Computed values

At the PET-MAD-S 1.6 (machine-learned potential) level, Cs2FI in P4/mbm (remark: without LO-TO splitting) shows a top optical phonon of 189 cm⁻¹.
According to PET-OMat-S (machine-learned potential), Au substituting for Mg (site 2 of 2) in Mg4ZnO5 in R-3m (1 in 16) has a substitution energy of 7.48 eV.
At the PBE level, a (10-10)-oriented surface of lithium aluminum gallium oxide Li3Al2GaO6 in P31m (9.3 Å film) shows an electron affinity of 3.87 eV.
At the PBEsol level, a neutral P vacancy (site 2 of 5) in Ga6P5As in P3m1 (36-atom cell, from the pure elements) shows a defect formation energy of 3.38 eV.
At the PBE level, lanthanum yttriate (LaYO3) in P-3m1 shows a calculated widest gap near the Fermi level of 3.935 eV and a calculated gap between filled and empty levels of 3.935 eV.
At the PET-OMat-S (machine-learned potential) level, the palladium nickel silicide PdNiSi2 in Pmc2_1 shows a volume of 13.5 Å³ per atom.
According to r2SCAN, the yttrium scandium aluminum nitride YScAl2N4 in Pmmm has a mean electron mass of 0.29 electron masses.
According to PBE+D3, the ZnSiPAs(11-20) surface in R3m (9.7 Å film) has a density of states within about 0.2 eV of the Fermi level of 0.239 states/eV per atom.
According to LDA, a substitutional Cd impurity at the Al site in scandium aluminum nitride ScAlN2 in P3m1 (25% Cd) has a calculated widest gap near the Fermi level of 1.335 eV and a calculated gap between filled and empty levels of 0.000 eV.
According to PBEsol, a (110)-oriented surface of titanium(III) nitride (TiN) (10.4 Å film) has a work function of 3.21 eV. In the lab, TiN (Fm-3m) shows a work function of 4.5 eV.
According to RPBE+D3, Sb substituting for Se (next to 3 In) in InGaSe2 in R3m (1 in 14) (remark: doubtful: it includes the strain energy of another functional's geometry) has a substitution energy of 1.84 eV.
At the optB88-vdW level, an atomically thin sheet of manganese bismuth telluride MnBi2Te4 in R-3m (1 layer) shows an ionization potential of 5.02 eV.